With LDA, we obtain for a CrTaC₂(110) slab (P4/mmm, No. 123) (d_slab = 8.6 Å) (remark: doubtful) a net magnetization of 0.0 μB/atom. Calculations on tellurium substituting for bromine in Y₂O₂BrI (P4mm, No. 99) (1-in-4 replacement) with RS-DDH yield a calculated largest gap near EF of 2.813 eV, a calculated HOMO-LUMO gap of 1.535 eV and a net spin magnetisation per cell of 1 Bohr magnetons. Calculations on Ba9Ga4 (I4/m) with BEEF-vdW (remark: doubtful: it includes the strain energy of another functional's geometry) yield an E_form of -0.3 eV atom⁻¹. Calculations on a Pd₂Sn₃(0001) slab (P6₃/mmc, No. 194) (d_slab = 13.0 Å) with HISS (remark: doubtful: it includes the strain energy of another functional's geometry) yield a γ_surf of 1.0 J/m². With PET-OMat-S (machine-learned potential), we obtain for a NbRhNi(100) slab (Amm2, No. 38) (d_slab = 17.3 Å) a γ_surf of 2.3 J/m². Calculations on a Sc₅S₆(010) slab (C2/m, No. 12) (d_slab = 5.4 Å) with vdW-DF3-opt2 yield a WF of 3.8 eV. Calculations on cadmium substituting for magnesium in Mg₂GeO₄ (Fd-3m, No. 227) (1-in-16 replacement) with LDA (remark: doubtful: it includes the strain energy of another functional's geometry) yield a ΔE_sub of 4.5 eV. With MS1, we obtain for a neutral aluminum interstitial in Ga₄Al₃As₇ (Imm2, No. 44) (supercell size: 28 atoms, reference: pure elements) (remark: doubtful: it includes the strain energy of another functional's geometry) an energy of formation of 3.7 eV.